First-principles data

Calculations on CrZr6I12 (R-3, No. 148) (temperature: 900, bands: hse06, carriers: holes, doping: 19) with AMSET without the carriers' screening of phonons (r2SCAN's bands fitted to HSE06's, with spin-orbit coupling) yield a p-type Seebeck coefficient S (10¹⁹ cm⁻³, 900 K, AMSET) of 582 μV/K, a peak thermoelectric power factor (PF) for holes calculated with AMSET at 900 K of 0.2 μW/(cm K²), an AMSET best-axis power factor S²σ at optimal hole doping at 900 K of 0.2 μW/(cm K²), an AMSET peak σS² along the most favorable axis divided by σS² along the least favorable axis at equal p-type doping and 900 K of 1.1 and a peak p-type ZT at 900 K with an assumed lattice thermal conductivity of 0.02.
With r2SCAN, we obtain for Mg3Ta3W2Au4 (P4/mmm, No. 123) a bulk modulus of 138 GPa.
Calculations on Zr2Nb3Co4CuSn5 (I-4m2, No. 119) (temperature: 300) with Boltzmann equation in r2SCAN yield an orientationally averaged κ_lat at room temperature from r2SCAN of 12.5 W/(m·K), a smallest eigenvalue of the κ_L tensor at room temperature (r2SCAN-BTE) of 7.70 W/(m·K), a ratio of κ_L in the most conductive direction to that in the least conductive at room temperature (Boltzmann transport, r²SCAN) of 1.94, an average relative linewidth ⟨Γ/ω⟩ at room temperature from the r2SCAN phonon Boltzmann equation of 0.60 % and a wave-like tunneling fraction of the lattice thermal conductivity at room temperature from the Boltzmann transport equation with r2SCAN of 2.31 %.
With Boltzmann equation in PET-MAD, on a structure that the potential relaxed and DFT didn't, we obtain for W2Ir2InGa (P-4m2) (temperature: 300) a coherence (tunnelling) conductivity normalised to total κ_L at room temperature (BTE, MLIP force constants) of 0.94 %, a 4ph share of the total scattering rate of heat-carrying phonons at room temperature (phonon BTE with an ML potential) of 3.9 %, a κ-weighted median phonon MFP (MLIP, BTE, 300 K) of 50.4 nm, a BTE-calculated a-axis lattice thermal conductivity κ_L at room temperature using a machine learning potential (MLP) of 9.26 W/(m·K), a phononic thermal conductivity κ_ph parallel to the crystallographic b axis at room temperature from the BTE with a machine learning potential (MLP) of 9.26 W/(m·K) and a κ_ph ∥ c (300 K, BTE, ML potential) of 8.28 W/(m·K).
With r2SCAN+rVV10, we obtain for a (0001)-oriented surface of ZrI2 (R-3m, No. 166) a surface formation energy of 0.14 J/m².
Calculations on PtSeS (P3m1, No. 156) (temperature: 600, bands: hse06) with Boltzmann transport at a constant relaxation time (r2SCAN's bands fitted to HSE06's, with spin-orbit coupling) yield an intrinsic (undoped) thermoelectric power at 600 K of -217 μV/K.
Calculations on YCo4B (P6/mmm, No. 191) with r2SCAN yield a mass density of 7.54 g cm⁻³, a decomposition energy (negative if stable) of 57 meV/atom, a cohesion energy of 5.08 eV/atom and an electronic density of states at the Fermi level N(E_F) of 0.57 per eV per atom.
With r2SCAN+rVV10, we obtain for PbZr4S7 (R-3m, No. 166) a bulk modulus of 46 GPa.
Calculations on ZnFe2O4 (Fd-3m, No. 227) (temperature: 300) with Boltzmann equation in PET-OMat, on a structure that the potential relaxed and DFT didn't yield an average phonon thermal conductivity at room temperature from Boltzmann transport with an ML potential of 18.18 W/(m·K), a lattice thermal conductivity along the most conductive direction at room temperature from the Boltzmann transport equation with a machine-learned potential of 18.18 W/(m·K), a phonon thermal conductivity κ_ph in the direction where it is lowest, from the Boltzmann equation with an ML potential at room temperature of 18.18 W/(m·K), a ratio of maximum to minimum directional lattice thermal conductivity at room temperature from the Boltzmann transport equation with a machine learning interatomic potential of 1.00, a Tr(κ_L)/3 of the isotope-pure crystal at room temperature from the phonon Boltzmann equation with an ML interatomic potential of 18.44 W/(m·K) and an average fractional linewidth Γ/ω at room temperature from the phonon BTE with an ML potential of 1.63 %. In experiments on ZnFe2O4 (Fd-3m), the thermal conductivity is 6.28 W/(m K) (normal spinel, 298 K, approximate value).
With r2SCAN+U, we obtain for a (11-1)-oriented surface of LuCu6Ta7O22 (P2/c, No. 13) a surface formation energy of 1.16 J/m².
Calculations on a (101)-oriented surface of Al4C2SeS (I-4, No. 82) with r2SCAN (remark: may be polar) yield a surface formation energy of 1.67 J/m².
Calculations on K3Bi2InS6 (C2/m, No. 12) with r2SCAN+rVV10 yield a bulk modulus of 47 GPa.
Calculations on Mg10N (R-3m, No. 166) with r2SCAN yield an electron-phonon resistivity at 300 K of 9.6 μΩ·cm.
Calculations on BaCaNb2O6 (R32) with r2SCAN yield an rms Fermi velocity of 6.29 10⁵ m/s, a plasma frequency ω_p along a of 4.50 eV, a plasma energy along the b direction of 4.50 eV and a c-axis plasma energy ħω_p of 4.63 eV.
Calculations on GaAl3As4 (Pmn2_1, No. 31) with HSE06 yield a theoretical E_gap of 2.03 eV. Measurements on Ga0.25Al0.75As (alloy, F-43m) find a band gap of 2.0 eV (300 K, indirect, Schottky barrier photoresponse).
Calculations on the (221) surface of (S4)(S6)(As4O6)2 (Cm) with r2SCAN+rVV10 yield a surface formation energy of 0.13 J/m².
With r2SCAN, with independent particles, we obtain for TaVN2 (P-6m2, No. 187) a thin-film extinction coefficient (k) at λ = 365 nm of 2.22 and a film refractive index at 365 nm of 3.03.
With r2SCAN+U, we obtain for SmVO4 (P2_1/c, No. 14) (temperature: 600) a c-axis lattice thermal conductivity at 600 K from the Boltzmann transport equation with r2SCAN+U of 1.65 W/(m·K).
With r2SCAN, we obtain for Na6LiSc14As7S14 (R-3, No. 148) a bulk modulus of 62 GPa.
Calculations on Rb6Cr7Te10 (C2/m, No. 12) (temperature: 300) with Boltzmann equation in PET-OMat, on a structure that the potential relaxed and DFT didn't yield an average fractional linewidth Γ/ω at room temperature from the phonon BTE with an ML potential of 10.55 %.
Calculations on IrBe (Pm-3m) with r2SCAN yield a theoretical E_gap of 0.00 eV.
With r2SCAN, we obtain for La5AuTe4 (I4/mmm, No. 139) a net magnetization of 0.00 μB per atom.
Calculations on Zn2PdO3 (P-4m2) with HSE06 yield a theoretical E_gap of 1.42 eV.
Calculations on LaMg2VN4 (P3_121, No. 152) with DD-RSH-CAM with spin-orbit coupling yield an offset of the lowest direct gap above the band gap calculated with DD-RSH-CAM of 0.16 eV.